| formula | symmetry | system | functional | remark | result |
|---|---|---|---|---|---|
| Si vacancy with added 4 H near the interface of SiO2 on the polar faces of 4H-SiC | - | 0.7 Å into the 4H-SiC from interface 1, the Si face, (0001), of 4H-SiC against SiO2 | HSE06 | one site in one model; its depth differs with its charge; this method missed its lab check | isotropic C-13 hyperfine coupling of the atom with the most spin at charge state +1 120.6 MHz |
| RhSi | Pnma | Ca atom occupying a Si lattice site | r²SCAN | - | net Bader charge of calcium 1.22 e; magnetic moment on the Ca atom 0 μ_B; relaxation volume ΔV_rel 12.3 Å^3; minimum Ca-Rh distance 2.57 Å; minimum Ca-Si distance 2.87 Å |
| amorphous Si2N2O surface with 1.7 NH2/nm², 3.4 OH/nm² and 3.4 NH/nm² | - | etch step (*NH)2(*O)SiF + HF(g) + NH3(g) → (*NH)2SiF2 + *OH + NH3(g) (HF breaking the Si-O back bond, with NH3 as the proton's relay), at the Si that starts bonded to F at 1.59, O at 1.64, N at 1.69 and N at 1.71 Å, whose 1.64 Å bond breaks, 1.18 nm² cell | transition-state theory on RPBE//r2SCAN+rVV10 | r2SCAN+rVV10 missed its lab check on barriers; a proton is already shared or passed in the adsorbed state; its edge-sharing tetrahedra may be unusually reactive; one patch of a glass that a learned potential made; one site of one small amorphous model; the surface is metastable, as it has a lower form | decadic logarithm of the barrier-crossing rate constant in s⁻¹ from the adsorbed state at 25 °C -15.1; decadic logarithm of the barrier-crossing rate constant in s⁻¹ from the adsorbed state at 250 °C -3.5; decadic logarithm of the barrier-crossing rate constant in s⁻¹ from the adsorbed state at 600 °C 2.5 |
| gas-phase abstraction Mo(PhEt)2 + CH3 → Mo(cyclo[C(CH2CH2)CHCHCHCHCH])(PhEt) + CH4 | - | PhEt: ethylbenzene | ωB97X-D3(BJ) | - | r(C–H) of the reacting bond in the first reactant 1.10 Å; Mayer bond order of the first reactant's reacting carbon–hydrogen bond 0.97; first reactant's Hirshfeld charge on molybdenum 0.24 e; partial charge on the reacting carbon atom of the first reactant (Hirshfeld) -0.12 e |
| zb-ZnO:Ga with Ga on 12.5% of cation sites and compensating cation vacancies on 6.25% | - | stress-free, one quasi-random Zn39Ga6O48 cell | r²SCAN | not checked against measurements | energy above the wurtzite phase 26.3 meV per formula unit |
| amorphous In-Ga-Zn-O (In:Ga:Zn = 2:1:3) | - | O atom (bonded to 3 In and 1 Zn; 2.71 Å from the defect) at an O vacancy (charge +2; the missing O was bonded to 2 In and 2 Zn; nearest metals Zn at 1.8 Å, In at 2.6 Å, Zn at 2.6 Å, In at 2.7 Å and In at 3.4 Å) | LAK on r2SCAN geometries | such values missed their lab check; a learned potential made the glass; includes a lasting rearrangement of the glass | C_Q (e²qQ/h) of ¹⁷O 1.62 MHz |
| Au at the Cu(111)/β-Si3N4(0001) coincidence interface | - | one solute atom per 0.50 nm², matched at 9:1 surface cells, rotated by 0°, Si3N4 strained by -0.3% and -0.3% | r²SCAN | this method missed its lab check; an idealized interface, with no sites tried inside the Si3N4; the fracture surfaces are metastable; may not be fully relaxed; the conductor would break within itself first; includes a transfer of charge that parted faces wouldn't have | shift in the work of separation per unit interface area due to segregation, for cleavage leaving the solute on Si3N4 0.29 J m-2 |
| amorphous Ga2O3 | - | Ga atom (bonded to 5 O at 1.85 to 2.00 Å), defect-free, quenched sample 5 | LAK on r2SCAN geometries | such values missed their lab check; a learned potential made the glass | ⁷¹Ga C_Q -27.1 MHz |
| hydrolytic cleavage of the silicon–oxygen bond of the SiO2 model compound SiF3-OSiH3 facilitated by aqueous H3PO4 | - | 3 further explicit waters, etchant at 1 mol/L, associative path | r2SCAN-D4/SMD//B3LYP-D4 | this method missed its lab check | free energy of the product complex with respect to the isolated reactants at 25 °C 17.6 kJ/mol |
| clean (0001) surface of ruthenium | - | band of the Zn-C stretch of CH2 bonded to C and Zn (one mode per cell) at the reacting site before the step ZnEt* → Zn* + Et* (earlier: ZnEt2 dissociates at its bond to Et), 1.0 nm² cell | rev-vdW-DF2 | not checked against measurements | IIR per cell (E ⊥ surface) 3.8 km/mol |
| amorphous GaZnO_x (Ga/Zn = 1/2) | - | Zn atom (bonded to 3 O; to 4 O without the defect; 2.38 Å from the defect) at an O vacancy holding one H (charge +1; as H on metal; the missing O was bonded to 4 Zn; nearest metals Zn at 1.7 Å, Zn at 1.9 Å, Zn at 2.1 Å, Zn at 2.4 Å and Zn at 3.4 Å) | r²SCAN | such values missed their lab check; a learned potential made the glass | zinc-67 quadrupolar coupling C_Q 46.6 MHz; quadrupolar asymmetry 0.61 |
| amorphous InZnO_x (In/Zn = 5/1) | - | O atom (neighbours In at 2.16 Å (which has 5 O), In at 2.21 Å (6 O), In at 2.27 Å (6 O), In at 2.29 Å (6 O)), defect-free, quenched sample 4, 1 eV broadening, energy scale calibrated to ZnO's measured peak | r2SCAN with a full core hole | such values missed their lab check; a learned potential made the glass | rising-edge energy at 0.25 Mb in the O K-edge absorption spectrum 531.50 eV; center of gravity of the O K-edge absorption from 528 to 548 eV 538.00 eV; 1st peak energy in O K-XANES (of 3 peaks) 533.4 eV; energy of the 2nd of 3 peaks in the O K-edge XANES 537.6 eV; O K-edge photoabsorption peak location (no. 3 of 3) 543.8 eV |